DFT results

We ran LAK on r2SCAN geometries on a Zn atom (bonded to 4 O; 3.53 Å from the defect) at an O vacancy (charge +2; the missing O was bonded to 1 In and 2 Zn; nearest metals Zn at 2.2 Å, In at 2.2 Å, Zn at 2.2 Å, Zn at 2.5 Å and Zn at 2.8 Å) in a-InZnO (In:Zn = 1:3) (remark: such values missed their lab check; a learned potential made the glass) and found that its ⁶⁷Zn quadrupolar coupling constant C_Q is -16.8 MHz.

We ran HSE06 on r2SCAN geometries on a Zn atom (bonded to 4 O; 3.72 Å from the defect) at an O vacancy (charge +2; the missing O was bonded to 4 Zn; nearest metals Zn at 2.2 Å, Zn at 2.6 Å, Zn at 2.8 Å, Ga at 3.1 Å and Zn at 3.3 Å) in a-GaZnO (Ga:Zn = 1:2) (remark: such values missed their lab check; a learned potential made the glass; includes a lasting rearrangement of the glass) and found that its ⁶⁷Zn quadrupolar coupling constant C_Q is 16.1 MHz.

When a Zn atom (bonded to 4 O; 2.89 Å from the defect) at interstitial H (charge +1; as a hydroxyl; nearest metals In at 2.5 Å, Zn at 2.5 Å, Zn at 2.6 Å, Zn at 2.8 Å and Zn at 2.8 Å) in amorphous In-Zn oxide (In:Zn = 1:5) is calculated with LAK on r2SCAN geometries (remark: such values missed their lab check; a learned potential made the glass; includes a lasting rearrangement of the glass), the ⁶⁷Zn quadrupolar coupling constant C_Q is 12.1 MHz.

When a Zn atom (bonded to 4 O; 3.83 Å from the defect) at interstitial H (charge -1; as H on metal; nearest metals Zn at 1.7 Å, Zn at 1.8 Å, Zn at 2.8 Å, Zn at 3.3 Å and Zn at 3.4 Å) in a-GaZnO (Ga:Zn = 1:5) is calculated with HSE06 on r2SCAN geometries (remark: such values missed their lab check; a learned potential made the glass; usually not the lowest form at this charge; the sign means little, as η is near 1), the ⁶⁷Zn quadrupolar coupling constant C_Q is -26.9 MHz.